Task: estimate the r2SCAN with spin-orbit coupling, ΔSCF scaled to measurement result for Na3LuBr6 (P21/c).
Answer: Bi³⁺ A-band absorption energy 3.29 eV

Task: estimate the r2SCAN with spin-orbit coupling, ΔSCF scaled to measurement result for Li3LuBr6 (C2).
Answer: Bi³⁺ A-band absorption energy 3.30 eV